{"formula": "Zr3Te2S", "sg": "R32", "case": "+1.6% biaxial strain in the (0001) plane, other dimensions held", "xc": "PET-OMat-S (machine-learned potential)", "E_strained − E_unstrained [meV atom⁻¹]": 7.296, "avg. in-plane stress (+ = tension) [GPa]": 3.150}
{"formula": "InGaAlP3", "sg": "P3m1", "case": "+2% biaxial strain in the (0001) plane, other dimensions held", "xc": "r2SCAN", "E_strained − E_unstrained [meV atom⁻¹]": 10.36, "avg. in-plane stress (+ = tension) [GPa]": 3.589}
{"formula": "TiSiO4", "sg": "P-6m2", "case": "+0.5% uniaxial strain along [11-20]", "xc": "PET-OMat-S (machine-learned potential)", "E_strained − E_unstrained [meV atom⁻¹]": 0.129, "σ (uniaxial, tension positive) [GPa]": 0.395}
{"formula": "cubic BaSnO3", "sg": "Pm-3m", "case": "+2.4% biaxial strain in the (110) plane, other dimensions held", "xc": "PBEsol", "E_strained − E_unstrained [meV atom⁻¹]": 16.43, "avg. in-plane stress (+ = tension) [GPa]": 7.625}